With PBEsol + Landauer transport, we obtain for interstitial C at the Σ3 (111)[1-10] symmetric tilt grain boundary in CsCl-type NiAl (7.04 solute atoms per nm²) (remark: the same calculation in r2SCAN missed its lab check on pure metals' clean boundaries; may not be converged) an added area-specific resistance vs. the undoped boundary of 0.332 fΩ m², a RA of 1.01 fΩ m², a R̄ of 52.3 % and a Landauer–Büttiker conductance per unit area of 0.5168 ×10¹⁵ S/m².
With r²SCAN-D4//PBE0-D3(BJ), we obtain for the gas-phase reaction Mg(guan)2 → Mg(guan) + guan (guan: N,N'-diisopropyl-2-dimethylamidoguanidinato) (remark: not checked against measurements) a bond dissociation enthalpy at 298 K of 413.8 kJ/mol.
Calculations on V_In in IGZO (InGaZnO4) (P2/m, monoclinic) (Ga and Zn ordered in rows, charge -2, spin 1/2, on the In site with 6 O at a mean 2.19 Å, about Cs symmetry, nucleus: In with 6 O at 2.11 to 2.29 Å, 3.97 Å from the atom with the most spin, mean of 2 alike) with PBEsol on HSE06 geometries yield an indium-115 quadrupole coupling constant eQV_zz/h of -136 MHz and an atomic spin population (Voronoi partitioning) of 0.000 electrons.
Calculations on the band of the antisymmetric N-H stretch of hydrogen-bonded NH2 bonded to Si (the lower in wavenumber of 2 such; 3 modes per cell) at the reacting site after the step N-MoF5* + N2H4 → N-MoF4(NHNH2)* + HF (earlier: MoF6 binds at N-H and loses F as HF; one surface proton had also moved) on (0001) surface of β-Si3N4 bearing 6.0 NH2 and 6.0 NH per square nanometer (1.5 nm² cell) with r²SCAN+rVV10 (remark: the product may have lower forms) yield an avg. bond length (stretching bonds) of 1.013 Å, an interatomic force constant along the bond axis, from the Cartesian Hessian of 41.1 eV/Å² and a hydrogen-bond length from H to F or N of 2.17 Å.
With B2GP-PLYP-D3(BJ)//ωB97X-D3(BJ), we obtain for the gas-phase dissociative ionization e⁻ + TaMeCl3 → TaMeCl2 + Cl⁺ + 2 e⁻ (remark: not checked against measurements; a ground state's spin is unsure) a 0 K thermochemical limit for the reaction of 17.58 eV.
Calculations on the reaction Ir(SiH3)(g) + e⁻ → Ir⁺(g) + SiH3(g) + 2e⁻ with r²SCAN-D4//ωB97X-D3(BJ) (remark: not checked against measurements; a ground state's spin is unsure) yield a 0 K thermochemical limit for the reaction of 11.98 eV.
With r²SCAN+rVV10, we obtain for benzaldehyde adsorbed on amorphous SiO2 with 2.1 OSiMe3 and 2.1 OH per nm² (coverage 0.69 per nm², intact) (remark: not checked against measurements; one small patch, and a learned potential made the glass; the surface is metastable, as it has a lower form; at best metastable, as a reacted form is lower in r2SCAN+rVV10) an adsorption energy, defined as E(adsorbate/surface) − E(surface) − E(free adsorbate) of -0.77 eV.
Calculations on sulfur substituted for copper at the (101)[010] symmetrical tilt grain boundary in theta-CuAl2 (one solute atom per 0.92 nm²) with PBEsol (remark: not checked against measurements; a lower structure of the clean boundary exists) yield a Rice-Wang ΔW_sep per solute, no solute migration to a better surface site after cleavage (< 0 embrittling) of -1.46 eV.